Computed values

RPBE on r2SCAN geometries predicts that a platinum atom occupying a silicon lattice site in TiSi (titanium silicide) (Pnma, #62) (remark: not checked against measurements) has a solution energy of Pt relative to bulk Pt and bulk Si of 0.34 eV. HSE06 on r2SCAN geometries predicts that interstitial Ni in amorphous La₂O₃ (in the 0 charge state, mean over the most stable site of each cell) (remark: not checked against measurements; a learned potential made the glass; charge or spin leaves the guest in some cells; the glass settled further in some cells) has a solution energy relative to a free Ni atom of -2.62 eV. r²SCAN predicts that a potassium atom occupying an aluminum lattice site in intermetallic CuAl₂ (I4/mcm, #140) (chemical potentials bounded by the elemental phases or spontaneous vacancy formation, competing compounds not considered) (remark: not checked against measurements) has a dissolution energy of K from bulk K (Cu-rich) of 2.45 eV and a dissolution energy of K from bulk K (Al-rich) of 2.69 eV. r2SCAN+rVV10 on rescaled r2SCAN geometries gives boron trapped by the tantalum vacancy in Ta₂C (tantalum carbide) (P3̄m1, #164) (1 C and 4 Ta around B, counting Ta vacancy formation relative to pure Ta, B chemical potential set by its α-rhombohedral phase) (remark: not checked against measurements) a solution energy without ZPE correction of 4.40 eV.